Calculated properties

rhombohedral Al$_{2}$BaBi$_{2}$O$_{7}$ (R32, no. 155), under biaxial strain of +1.5% in the (0001) plane | DFT (PBEsol) | E$_{strained}$ − E$_{unstrained}$ 3.288 meV atom⁻¹ | average in-plane stress (σ$_{xx}$ + σ$_{yy}$)/2 (tensile > 0) 1.980 GPa